Simulation summary

Lu4Te3S3O (C2)
functional: MACE-MPA-0 (machine-learned potential)
remark: doubtful: the cell and its end members may not have kept one structure
Lu4Te3S4–Lu4Te3O4 mixing energy (C2/m endmembers as reference): 86.16 meV atom⁻¹